Zr at the Σ7 (21-30)[0001] symmetric tilt grain boundary in hcp Ru, one solute atom per 0.61 nm²; DFT-r2SCAN (remark: not checked against measurements; the host has moments that may be an artifact); FS segregation energy with the solute in its most stable site on either fracture surface, substitutional site in bulk Ru as zero (negative = bound): -2.04 eV